r2SCAN run on HfCuGaAl [#47], neutral interstitial H (H_i), 32-atom cell, from the pure elements finished: defect formation energy = 0.15 eV
LDA run on Ti4CrN5 [#139], (110) surface, 8.4 Å film (remark: not the ground state) finished: work function = 3.39 eV
r2SCAN run on beta-cristobalite silicon dioxide [#122], Ir substitutional on Si (Ir_Si), 25% Ir finished: net spin moment of the cell = 1 μB, largest spin moment on one atom = 0.499 μB
PBEsol run on RhPd3 [I4/mmm], Pt substituting for Pd (site 1 of 2), 1 in 24 finished: substitution energy = -0.19 eV
r2SCAN run on FeCo2PtN [P4/mmm], neutral Fe-on-Pt antisite, 30-atom cell, from the pure elements finished: defect formation energy = 0.60 eV
MGGAC run on Ti2PtSi2 [#127], (100) surface, 9.3 Å film finished: work function = 4.05 eV
SG4 run on Au4Ag5In [C2/m], (100) surface, 7.2 Å film (remark: doubtful: it includes the strain energy of another functional's geometry) finished: surface energy = 1.19 J/m²
r2SCAN run on Mg4IrRh3 [R-3m] finished: volume = 14.8 Å³ per atom
optB86b-vdW run on HfSn4SSe9, As substitutional on Se (As_Se) (site 2 of 9) in a sheet, 1 in 18 (remark: doubtful) finished: net spin moment of the cell = 0.333 μB, largest spin moment on one atom = 0.085 μB
r2SCAN run on Fe3PtNi4 [#65] finished: net moment = 1.54 μB per atom
r2SCAN run on V3Te [Pm-3n], Cr substituting for V, 1 in 24 finished: substitution energy = 0.99 eV
HSE06 run on Cs2NaTiBr6 [#225], (110) surface, 11.5 Å film finished: net moment = 0.10 μB per atom